1. clean (100)-oriented TiN surface, surface Ti atom (bonded to 5 N, and to C of the adsorbate; 0.1 Å below the adsorbate-free surface's top heavy atom) beside the adsorbed product of the step CCTBA → CO* + C11H10Co2O5* (CCTBA dissociates at its Co-C bond), coverage 0.86 per nm²: r²SCAN+rVV10 (remark: the product may have lower forms) min. Ti-N bond distance 2.11 Å, Ti-N bond length (max) 2.14 Å, length of the Ti-C bond to the adsorbed species 2.18 Å